PBEsol on r2SCAN+rVV10 geometries run on unsupported (100) nanosheet comprising 8 cationic layers of t-HfO₂ (P42/nmc), indexed on a 3.6 × 3.6 × 5.2 Å cell, with 3 × (O added as a peroxide) on each face per 37 Å² cell (remark: not checked against measurements) finished: bulk energy of the parent phase with respect to monoclinic P21/c bulk = 134.8 meV per cation
GGA-PBEsol run on Si-alloyed polar Pca2₁ ZrO₂ with Si on 6.25% of cation sites, clamped to the polar phase's (111) plane at 0% biaxial strain, in its own lowest orientation, one quasi-random Zr30Si2O64 cell (remark: not checked against measurements) finished: shortest lattice parameter of the pseudocubic cell = 5.040 angstrom, b_pc (a_pc ≤ b_pc ≤ c_pc) = 5.043 angstrom, longest pseudocubic lattice constant = 5.277 angstrom
r2SCAN+rVV10 on r2SCAN geometries run on Al_i in amorphous Y₂O₃, charge +3, Fermi level at mid-gap, mean over cells' lowest sites (remark: not checked against measurements; a learned potential made the glass; the glass settled further in some cells) finished: solution energy with respect to elemental bulk Al = -3.65 eV, E_sol (ref. free Al atom) = -7.39 eV
r²SCAN run on amorphous indium gallium zinc oxide with an atomic ratio of In:Ga:Zn = 5:1:3, In atom (bonded to 6 O; to 5 O without the defect; 2.69 Å from the defect) at interstitial H (charge +1; as a hydroxyl; nearest metals Zn at 2.3 Å, In at 2.6 Å, In at 2.7 Å, In at 2.8 Å and In at 2.9 Å) (remark: such values missed their lab check, which had only other elements; a learned potential made the glass; the sign means little, as η is near 1) finished: nuclear quadrupole interaction constant C_Q(¹¹⁵In) = 222 MHz, quadrupolar asymmetry = 1
r2SCAN+rVV10 run on Zn/Zr co-substituted wurtzite AlN with cation-site fractions of 16.7% Zn and 16.7% Zr, (0001) film at -1% biaxial strain, one quasi-random Al32Zn8Zr8N48 cell finished: cell volume divided by the number of cation sites = 22.48 Å^3, unit-cell c/a ratio = 1.602, average internal structural parameter u = 0.3833, average in-plane stress (positive = tensile, negative = compressive) = -3.5 GPa
HSE06 run on alpha-quartz SiO2 in P3221, B on Si's site next to C on O's site, charge -1, spin 1, about C1 symmetry, nucleus: O with 1 B at 1.47 Å and 1 Si at 1.57 Å, 2.5 Å from the atom with the most spin finished: site-projected net spin of p character (PAW sphere) = 0.020 electrons
r2SCAN on r2SCAN+rVV10 geometries run on bare AlN(101̄0) surface, surface Al atom (bonded to 3 N, and to O of the adsorbate; 0.1 Å below the adsorbate-free surface's top heavy atom) beside intact adsorbed acetylacetone (enol), coverage 1.08 per nm² (remark: at best metastable, as a reacted form is lower) finished: ground-state q_Bader(Al) = 2.41 e, Bader charge on core-ionised Al, counting the hole's positive charge = 2.72 e
RPBE on r2SCAN+rVV10 geometries run on one Nb atom on free-standing monolayer h-BN with a four-atom hole (one N and its three neighbours) whose 6 rim atoms are replaced by O (remark: the same calculation in r2SCAN+rVV10 missed its lab check; the top is a crossing of two electronic states) finished: penetration transition-state energy vs. free atom = 0.42 eV, energy relative to an adatom on the pristine sheet at the transition state for passing through = 0.88 eV
r2SCAN+rVV10 run on H-terminated Si(001)-(2×1) under −3.0% in-plane strain, reaction Si3H8(g) + H* → SiH3* + Si2H6(g) (exchange with a surface group; the molecule's Si atom gives one of its own H atoms to the leaving group, and takes the surface's) at a surface Si atom, 2.22 nm² cell finished: d(Si–Si) at the TS (bond formed) = 3.59 angstrom, distance between Si and H at the transition state, the shorter of two bonds the reaction forms = 1.62 angstrom, distance between Si and H at the transition state, the longer of two bonds the reaction forms = 2.26 angstrom, R(Si-Si) in the transition-state geometry, bond broken = 2.83 angstrom, transition-state interatomic distance of the Si–H bond broken in the reaction, smaller of two values = 1.52 angstrom, TS bond length of the longer of the two Si–H bonds that are cleaved = 1.66 angstrom
rev-vdW-DF2 run on MoBr₄ adsorbed on Mo(110) with an B precoverage of 23.2 nm⁻², 1.12 nm² cell (remark: this method missed its lab check on clean surfaces) finished: binding energy to the surface (negative if bound) = -0.69 eV
HSE06 on r2SCAN+rVV10 geometries run on Yb-doped polar orthorhombic ZrO₂ (Pca2₁) with Yb on 6.25% of cation sites and charge-compensating vacancies on 1.56% of O sites, stress-free, one quasi-random Zr30Yb2O63 cell, uniform polarization reversal with the polar and spacer layers swapping roles (remark: not checked against measurements) finished: polarization switching barrier = 32.8 meV per formula unit
r2SCAN molecular dynamics run on hydroxylated α-Al2O3(0001), with 15.3 bridging OH per nm², recoil ejection of OH from the surface, kick along the outward normal to the group OH as a whole, which has 2 O-Al bonds to the surface and whose O lies 0.86 Å below the highest atom, 1.37 nm² cell at 0 K, one trajectory after a recoil of 8.56 eV (remark: the fragment may still share charge with the slab where its flight was stopped) finished: attractive force drawing OH back to the surface after 5.57 fs = 2.82 eV/Å, attractive force drawing OH back to the surface after 11.6 fs = 2.44 eV/Å, attractive force drawing OH back to the surface after 17.11 fs = 2.01 eV/Å, attractive force drawing OH back to the surface after 24.38 fs = 1.53 eV/Å, attractive force drawing OH back to the surface after 32.21 fs = 1.17 eV/Å, attractive force drawing OH back to the surface after 39.7 fs = 0.93 eV/Å
HSE06-D3(BJ)//r2SCAN+rVV10 run on hydroxylated monoclinic ZrO2(-111), with 4.5 bridging OH per nm², etch step HF(g) → F (on 1 Zr) + H (on 1 O) (HF splitting its H-F bond, starting over Zr and O), 1.33 nm² cell (remark: not checked against measurements) finished: adsorption energy of the pre-reaction complex (negative if exothermic) = -0.87 eV, ΔE_rxn from isolated reactants to product = -1.33 eV
LAK on r2SCAN geometries run on amorphous InGaZnO₄ with a low mass density of 5.53 g cm⁻³, 24 Zn atoms, defect-free, quenched sample 1 (remark: such values missed their lab check; a learned potential made the glass) finished: average absolute nuclear quadrupole coupling constant C_Q of ⁶⁷Zn across all sites = 21.7 MHz, average magnitude of C_Q(⁶⁷Zn) for the 20 Zn atoms bonded to 4 O = 22.0 MHz, average magnitude of C_Q(⁶⁷Zn) for the 4 Zn atoms bonded to 5 O = 19.9 MHz
r²SCAN run on AlB2-type CaGa₂ in P6/mmm (remark: the lattice has imaginary phonons at 295 K in one or more functionals) finished: cell length a = 4.244 angstrom, c = 4.389 angstrom; vs experiment: a = 4.31, c = 4.31 Å (AlB2 type)
LAK run on interstitial H in a stack of amorphous HfO2 and amorphous SiO2 between TiN(001) electrodes with 1.7 more O per nm², 3.2 Å inside the electrode from interface 1 (with the amorphous HfO2), 8.6×10¹³ per cm² (remark: one site in one model; only its sign was checked against measurements) finished: electron injection barrier shift (positive = EWF increase) = -0.02 eV